DFT results

When Ta at the B position in boron nitride (F-43m) (in the q = +2 charge state) is calculated with HSE06 (partly with r²SCAN force constants) + T-matrix (remark: not checked against measurements; the defect's scattering is probably a little low; a charged defect's resonance can depend on the cell's size; from a small supercell, whose images affect the defect strongly), the lowest phonon resonance frequency (sharp or broad resonance) in the scattering phase shifts is 3.8 THz.

When the gas-phase proton-transfer reaction SiF4 + (CH3)2NNH2 → SiF3NHN(CH3)2 + HF is calculated with ωB97M-V//ωB97X-D3(BJ) (remark: this method missed its lab check on activation energies), the ΔH‡(298 K) relative to separated reactants on the singlet surface is 98.4 kJ mol⁻¹.

When a complex of As at the N position and Sc at the Ga position in hexagonal gallium nitride (charge +2, spin 1, about Cs symmetry, nucleus: Ga with 3 N at 1.89 to 1.91 Å and 1 As at 2.39 Å, 2.39 Å from the atom with the most spin) is calculated with HSE (remark: the isotropic part lacks core polarization), the principal value of A(⁶⁹Ga) closest to zero is -45.4 MHz, the middle principal value of A(⁶⁹Ga) by magnitude is -84.6 MHz and the principal value of A(⁶⁹Ga) with the greatest magnitude is -85.4 MHz.

When Ni at the Σ9 (114)[1-10] symmetric tilt grain boundary in bcc W (substituting for W, 2.35 solute atoms per nm²) is calculated with r²SCAN, the minimum Ni-W distance is 2.47 Å, the q<sub>Bader</sub>(Ni solute) is -0.70 e and the grain boundary expansion relative to the clean boundary, measured along the boundary normal is -0.20 Å.

When substitutional Sb on the Si site near the Si<sub>3</sub>N<sub>4</sub> surface covered with SiO<sub>2</sub> (site with 1 N and 3 O neighbors in amorphous SiO<sub>2</sub>, 1.3 Å away from interface 2) is calculated with TASK (remark: one site in one model; shallow levels aren't counted), the q(E<sub>F</sub> = E<sub>VBM</sub>), a-Si<sub>3</sub>N<sub>4</sub> is 0.00 e and the stable defect charge for the Fermi level at the bottom of the conduction band of amorphous Si<sub>3</sub>N<sub>4</sub> is -1 e.

We ran rev-vdW-DF2 on Ni(CH2CHCH) adsorbed on Ni-terminated δ-Ni2Si(100) (axes b < a < c) precovered with 8.6 SiCl per nm² (1.05 nm² cell) (remark: the layer rearranges into a higher form than its reference, and a lower one may exist; the layer has a lower arrangement that the search missed) and found that its longest C-C bond length in the adsorbate is 1.43 Å.

When (111) cleavage of zirconium nitride (Fm-3m) (stepped cut, 6.49 Å × 6.49 Å cell with a cell angle of 60°) is calculated with PBEsol on rescaled r²SCAN geometries (remark: not checked against measurements; may be of another magnetic state), the relaxed cleavage energy (sum over both faces, most stable structure found in r2SCAN) is 5.56 J/m^2.

We ran r²SCAN on an O atom (bonded to 1 In and 3 Ga; 3.67 Å from the defect) at an O vacancy with one H 3.0 Å away (charge -1; as H on metal; the missing O was bonded to 2 Ga and 1 Zn; the metals nearest to the vacant site are Zn at 1.8 Å, In at 2.0 Å, In at 2.5 Å, Ga at 3.3 Å and Ga at 3.5 Å) in amorphous In-Ga-Zn oxide (In:Ga:Zn = 2:3:1) (remark: not checked against measurements; a learned potential made the glass; metals trap two of the electrons, and in HSE06 such forms are almost never as stable as charge +1; includes a lasting rearrangement of the glass; without the cell's charged background, about 0.2 eV higher per unit of positive charge; with the core hole its sign may differ) and found that its O 1s binding energy shift without final-state effects, relative to the O average in the defect-free film is 0.65 eV and its O 1s BE shift (initial state only, same atom, defective minus pristine) is 0.20 eV.

We ran rev-vdW-DF2 on the band of the C-C stretch of CH bonded to two C and Rh (mixed with the skeletal bend at Rh bonded to two C and 9 Rh; the 2nd highest in wavenumber of 3 such; one mode per cell) at the reacting site after the step RuCp2 → Ru(C5H5)* + C5H5* on clean Rh(111) surface (supercell cross-section 1.0 nm²) (remark: not checked against measurements; the product may have lower forms) and found that its per-cell infrared absorption intensity for light polarized normal to the surface is 0.6 km/mol.

When Ru at the Ti position in rutile (titanium dioxide) (total magnetic moment 2 μB for q = +2 and 3 μB for q = +1) is calculated with HSE06 + one-dimensional multiphonon theory (remark: depends on the cell's size; the host also self-traps holes; such values missed their lab check badly, and real capture can be far faster), the direct multiphonon-emission cross section for valence-band hole capture at 300 K, q = +1 is 1.2e-14 cm², the direct multiphonon-emission cross section for valence-band hole capture at 150 K, q = +1 is 1.6e-14 cm², the direct multiphonon-emission cross section for valence-band hole capture at 450 K, q = +1 is 9.7e-15 cm², the hole trapping coefficient at 300 K via direct multiphonon emission, trap charge state +1 prior to capture is 8.5e-08 cm³/s and the activation energy of the hole capture cross section near 300 K for charge state +1 is -0.01 eV.

When the transition state for the gas-phase protolysis reaction GeH<sub>2</sub>Cl<sub>2</sub> + H<sub>2</sub> → GeH<sub>3</sub>Cl + HCl (singlet pathway) is calculated with ωB97X-D3(BJ), the distance between the Ge and Cl atoms of the bond being broken is 2.55 Å, the Ge-Cl Mayer bond order (breaking bond) is 0.53, the hydrogen–hydrogen separation in the breaking bond is 0.90 Å, the Mayer bond order for the hydrogen–hydrogen bond being cleaved is 0.49, the bond-forming Ge···H distance is 1.78 Å and the MBO(Ge···H) for the bond being formed is 0.40.

We ran PBEsol at r²SCAN's lattice on a complex of an O-site vacancy and interstitial H in hafnium oxide (Pca2<sub>1</sub>) (charge -3, at a 3-fold site of O, C1 symmetry, local vibrational mode: the 3rd highest of 3) (remark: the structure may be metastable in r2SCAN) and found that its vibrational frequency in the harmonic approximation is 802 cm-1.